DFT results

| Crystal | Symmetry | Case | Method | Remark | Result |
|---|---|---|---|---|---|
| TaB₂(101̄2)/FeGa₃(001) stack | - | - | r2SCAN+rVV10 | - | shortest distance across 2.05 Å; interface dipole -0.214 eV |
| δ-NbN(100)/Ge₂Sb₂Te₅(0001) stack | - | - | r2SCAN+rVV10 | - | shortest distance across 3.07 Å; interface dipole -0.872 eV |
| YSi(010)/Ti(0001) stack, fit 2 | - | - | r2SCAN+rVV10 | - | work of separation 2.51 J/m²; shortest distance across 2.77 Å; contact potential -2.23 eV |
| Sr₃Hf/a-SiO₂ | - | - | r2SCAN with HSE06 band edges | a learned potential made the glass; doubtful | hole barrier 6.28 eV |
| AuSn₄(010)/tetragonal BaTiO₃(100) stack | - | - | r2SCAN+rVV10 | - | shortest distance across 2.10 Å; interface dipole -0.132 eV |
| Al3Ta on amorphous Al2O3 | - | - | DFT-r2SCAN | a learned potential made the glass | work function of the parted electrode 4.21 eV; unrelaxed work of separation 1.60 J/m² |
| SrFI/ZrNBr heterobilayer | - | - | r2SCAN+rVV10 with HSE06 band edges | - | electron barrier from the lower sheet into the upper 2.65 eV |
| TiMo₅ | #12 | (112̄) slab | DFT-r2SCAN | - | surface energy 2.9 J/m² |
| Cd(0001)/Na₂O(111) stack, fit 2 | - | - | r2SCAN+rVV10 | - | shortest distance across 2.29 Å; interface dipole 2.06 eV |
| cubic HfO₂(111)/Na₃Sb(0001) stack | - | - | r2SCAN+rVV10 | - | work of separation 0.354 J/m²; shortest distance across 2.40 Å; interface dipole 0.366 eV |
| Au(111)/Y₂SiO₅(001) stack | - | - | r2SCAN+rVV10 with HSE06 band edges | - | electron barrier 4.24 eV |
| CuTe(001)/Cu₂CdSnS₄(001) | - | - | r2SCAN+rVV10 with HSE06 band edges | this method failed a lab check: a barrier's change between two metals on one substrate | electron barrier 0.533 eV; hole barrier 0.537 eV |